{"compound": "PtAl", "space_group": "P213", "system": "free-standing 0.98 nm thick (100) film, thickness 8 atomic layers, two mixed Al/Pt surfaces, each cut 0.92 Å above the underlying Al/Pt layer", "method": "PBEsol on rescaled r2SCAN geometries", "DOS at E_F [states/(eV atom)]": 0.328}